{"formula": "gas-phase reaction BCl3(NMe3) → BCl3 + NMe3", "xc": "ωB97M(2)//PBE0-D3(BJ)", "remark": "this method missed its lab check", "bond dissociation enthalpy at 298 K [kJ/mol]": 135.9}
{"formula": "gas-phase reaction Zr(MeCp)(OiPr)3 → Zr(MeCp)(OiPr)2 + OiPr", "xc": "ωB97M-V//PBE0-D3(BJ)", "remark": "not checked against measurements", "bond dissociation enthalpy at 298 K [kJ/mol]": 452.5, "Gibbs energy of reaction at 298 K and 1 bar [kJ/mol]": 397, "Gibbs energy of reaction at 500 K and 1 bar [kJ/mol]": 356, "Gibbs energy of reaction at 700 K and 1 bar [kJ/mol]": 316}
{"formula": "the gas-phase reaction MoCl3(NH2)2 → MoCl3(NH2) + NH2", "xc": "ωB97M(2)//PBE0-D3(BJ)", "remark": "not checked against measurements", "bond dissociation enthalpy at 298 K [kJ/mol]": 254.0}
{"formula": "gas-phase reaction Rh(C5Me5)(CO)2 → Rh(CO)2 + C5Me5", "xc": "ωB97M(2)//PBE0-D3(BJ)", "remark": "not checked against measurements; far from the other functionals", "bond dissociation enthalpy at 298 K [kJ/mol]": 408.8}
{"formula": "the gas-phase reaction Zr(SiCl3)(NMe2)3 → Zr(NMe2)3 + SiCl3", "xc": "ωB97M(2)//PBE0-D3(BJ)", "remark": "not checked against measurements", "bond dissociation enthalpy at 298 K [kJ/mol]": 330.8}
{"formula": "the gas-phase reaction CaMe2 → CaMe + Me", "xc": "r2SCAN-D4//PBE0-D3(BJ)", "remark": "not checked against measurements", "bond dissociation enthalpy at 298 K [kJ/mol]": 191.7}
{"formula": "gas-phase reaction SnMe3(acac) → SnMe3 + acac", "case": "acac: acetylacetonato", "xc": "PBE0-D3(BJ)", "remark": "not checked against measurements", "bond dissociation enthalpy at 298 K [kJ/mol]": 306.3, "reaction entropy at 298 K and 1 bar [J/(mol K)]": 193}
{"formula": "gas-phase reaction Fe(C6H6)(cod) → Fe(cod) + C6H6", "case": "cod: 1,5-cyclooctadiene", "xc": "r2SCAN-D4//PBE0-D3(BJ)", "remark": "not checked against measurements; a ground state's spin is unsure", "bond dissociation enthalpy at 298 K [kJ/mol]": 199.5}
{"formula": "the gas-phase reaction ZnMe(CH2SiMe3) → ZnMe + CH2SiMe3", "xc": "PBE0-D3(BJ)", "remark": "the same calculation in ωB97M-V missed its lab check", "bond dissociation enthalpy at 298 K [kJ/mol]": 299.8, "reaction entropy at 298 K and 1 bar [J/(mol K)]": 170}
{"formula": "the gas-phase reaction Ge(hfac)2 → Ge(hfac) + hfac", "case": "hfac: hexafluoroacetylacetonato", "xc": "ωB97M(2)//PBE0-D3(BJ)", "remark": "not checked against measurements", "bond dissociation enthalpy at 298 K [kJ/mol]": 325.1}
{"formula": "gas-phase reaction TeMe → Te + Me", "xc": "ωB97M-V//PBE0-D3(BJ)", "remark": "spin-orbit coupling is treated only roughly", "bond dissociation enthalpy at 298 K [kJ/mol]": 228.0, "Gibbs energy of reaction at 298 K and 1 bar [kJ/mol]": 194, "Gibbs energy of reaction at 500 K and 1 bar [kJ/mol]": 170, "Gibbs energy of reaction at 700 K and 1 bar [kJ/mol]": 146}
{"formula": "gas-phase reaction Ti(NCO)4 → Ti(NCO)3 + NCO", "xc": "ωB97M-V//PBE0-D3(BJ)", "remark": "not checked against measurements; unsure, as CCSD(T) disagrees", "bond dissociation enthalpy at 298 K [kJ/mol]": 377.0, "Gibbs energy of reaction at 298 K and 1 bar [kJ/mol]": 323, "Gibbs energy of reaction at 500 K and 1 bar [kJ/mol]": 284, "Gibbs energy of reaction at 700 K and 1 bar [kJ/mol]": 246}
{"formula": "gas-phase reaction GaMe2(nBu) → GaMe2 + nBu", "xc": "CCSD(T)//PBE0-D3(BJ)", "remark": "not checked against measurements", "bond dissociation enthalpy at 298 K [kJ/mol]": 307.4}
{"formula": "gas-phase reaction MoCl5(NMe2) → MoCl5 + NMe2", "xc": "ωB97M(2)//PBE0-D3(BJ)", "remark": "not checked against measurements", "bond dissociation enthalpy at 298 K [kJ/mol]": 153.0}
{"formula": "gas-phase reaction Mo(EtCp)(CO)2(NO) → Mo(EtCp)(CO)2 + NO", "xc": "CCSD(T)//PBE0-D3(BJ)", "remark": "not checked against measurements; a ground state's spin is unsure", "bond dissociation enthalpy at 298 K [kJ/mol]": 349.6}
{"formula": "the gas-phase reaction Sc(SiH3)Cl2 → ScCl2 + SiH3", "xc": "PBE0-D3(BJ)", "remark": "not checked against measurements", "bond dissociation enthalpy at 298 K [kJ/mol]": 222.9, "reaction entropy at 298 K and 1 bar [J/(mol K)]": 133}